{"formula": "orthorhombic SnMgO₂", "sg": "Imma", "case": "Imm2 configuration", "xc": "r2SCAN+D3(BJ)-ATM", "energy relative to the Imma order [meV/atom]": -0.002}